DFT results

| Crystal | Symmetry | Case | Theory | Remark | Result |
|---|---|---|---|---|---|
| Ca3Ga4Pb2 | C2/m | - | GGA-PBEsol | - | volume 24.2 Å³/atom |
| Al<sub>6</sub>NiPtTi<sub>4</sub> | Imm2 | +1% (001) biaxial strain | MACE-MPA-0 (machine-learned potential) | - | strain energy 1.523 meV per atom; ⟨σ<sub>∥</sub>⟩ (tension positive) 1.562 GPa |
| ScCuS2 | R-3m | - | mBEEF | - | effective mass of electrons 0.85 mₑ |
| Sc2CuAgO4 | P-6m2 | - | GGA-PBEsol | - | ε(0) 13.4 |
| Ta5In2C3 | R-3m | - | r²SCAN | - | heat of formation -0.54 eV per atom |
| Hf<sub>2</sub>Ti<sub>2</sub>O<sub>7</sub> | C2/m | - | DFT-LDA | - | DOS within ~0.4 eV of E<sub>F</sub> 0.506 states/eV per atom; near-E<sub>F</sub> spin polarization 83.97 %; maximum atom-resolved spin moment 0.767 μ_B |
| BaTa2Sb2O11 | Cm | - | GGA-PBEsol | - | effective mass of electrons 0.53 mₑ |
| ordered Cd<sub>0.8</sub>Zn<sub>0.2</sub>Se<sub>0.2</sub>Te<sub>0.8</sub> | Cm | - | Stillinger-Weber (force field) | without LO-TO splitting | ω<sub>max</sub>(Γ) 284 cm^-1 |
| Pd<sub>6</sub>MnTa | P4/mmm | at 10 gigapascals | HSE | - | DOS within ~0.2 eV of E<sub>F</sub> 0.191 states/eV per atom; near-E<sub>F</sub> spin polarization 18.01 %; G<sub>VRH</sub> 105.1 GPa; Hill-averaged Young's modulus 273.8 GPa; elastic stiffness c11 337.7 GPa; elastic stiffness c12 176.4 GPa |
| H<sub>2</sub>Mn<sub>2</sub>O<sub>3</sub> | P-3m1 | - | DFT-LDA | not the ground state | heat of formation -1.29 eV per atom |
| NaGaCl3Br | Cm | -3.6% uniaxial strain along [010] | PET-OMAD-S (machine-learned potential) | - | volume 29.4 Å³/atom |
| ScAuO<sub>2</sub> | R-3m | - | RPA@r2SCAN | - | heat of formation -2.41 eV per atom |